Computed values

We ran LDA on anatase TiO2 with 1 Ti replaced by Si in a supercell of 8 formula units (film orientation: (001), biaxial strain: 0%, space group: P-42m, axes: ideal anatase cell with a ≤ b) (remark: not checked against measurements) and found that its lattice constant a is 3.701 Å, its lattice constant b is 3.701 Å, its lattice constant c is 9.405 Å and its volume per formula unit is 32.20 Å³. When interstitial Hf in monoclinic HfO2 in P21/c (in its lowest form at each charge) is calculated with r²SCAN (remark: the supercell may bias an open shell's anisotropy; not checked against measurements), the lowest principal value of the elastic dipole (positive if it expands the crystal) (charge +3, Fermi level at the valence band top) is 14.1 eV, the middle principal value of the elastic dipole (positive if it expands the crystal) (charge +3, Fermi level at the valence band top) is 26.1 eV and the highest principal value of the elastic dipole (positive if it expands the crystal) (charge +3, Fermi level at the valence band top) is 29.4 eV. We ran rev-vdW-DF2 on Ir(hfac) adsorbed on Ir(211) (hfac: hexafluoroacetylacetonate) (remark: this method missed its lab check) and found that its formation energy (against Ir(s), H2O(g), CH4(g), HF(g) and H2(g)) is 8.21 eV. We ran ωB97M-V//ωB97X-D3(BJ) on RuCl3Br⁺ → Cl⁺ + RuCl2Br in the gas phase (remark: not checked against measurements) and found that its dissociation energy at 0 K is 5.71 eV. When cyclo-C(CHCH)CHCHCHCH_ads at the Ru(0001) surface is calculated with RPBE//rev-vdW-DF2 (remark: the same calculation in rev-vdW-DF2 missed its lab check), the formation energy (against CH4(g) and H2(g)) is 7.96 eV. We ran HSE06 at r²SCAN's lattice on Si on Ga's site next to interstitial O in InGaZnO4 in P2/m (Ga and Zn ordered in rows, charge +1, C1 but nearly Cs symmetry, local vibrational mode: the 3rd highest of 4) (remark: its lab check passed, but had no case like this) and found that its harmonic wavenumber is 801 cm-1. When an isolated pair of neutral Ne and W atoms (lowest electronic state found, the interaction energy over the bare nuclei's repulsion) is calculated with scalar-relativistic r²SCAN (remark: not checked against measurements), the screening function (0.6 Å apart) is 0.0330 and the screening function (0.7 Å apart) is 0.0217. We ran r²SCAN+rVV10 on the reaction H2(g) + Cl* → H* + HCl(g) (exchange with a surface group; the two bonds swap partners) at a surface Si atom on otherwise H-terminated 4H-SiC(0001) (adjacent Si-H group, surface supercell of 0.98 nm²) and found that its length of the new H-Si bond in the product is 1.49 Å. We ran ωB97X-D3(BJ) on gaseous AsClBr (name: bromochloroarsenic) and found that its harmonic wavenumber (mode 1 of 3 in ascending order) is 141 cm-1, its harmonic wavenumber (mode 2 of 3 in ascending order) is 320 cm-1 and its harmonic wavenumber (mode 3 of 3 in ascending order) is 431 cm-1. We ran RPBE//rev-vdW-DF2 on Al(N(CH3)2)Cl2/Al3Sc(111) (Al/Sc-terminated) (remark: the same calculation in rev-vdW-DF2 missed its lab check on binding energies) and found that its harmonic free energy of adsorption at 10 Pa (200 °C) is 0.60 eV, its harmonic free energy of adsorption at 10 Pa (300 °C) is 0.88 eV and its harmonic free energy of adsorption at 10 Pa (400 °C) is 1.17 eV. When Ge on Sc's site in cubic Sc2O3 in Ia-3 (on the 8a site with 6 O neighbours at a mean 2.12 Å) is calculated with HSE06 (remark: this method missed its lab check), the highest stable charge is 1 e and the lowest stable charge is -1 e. We ran r²SCAN+rVV10 on the reaction GaCl3(g) → GaCl2* + Cl* (dissociative adsorption; GaCl2 goes to the Si rest atom and Cl to the Si adatom) at an adatom and the nearest rest atom (bare Si and bare Si) on clean (111) surface of silicon in its 2×2 adatom reconstruction (periodic surface cell, 1.54 nm²) (remark: this method missed its lab check on barriers; no saddle was found; the barrier from the intact adsorbed state is unknown) and found that its activation barrier (from the start of the path) is 0.00 eV.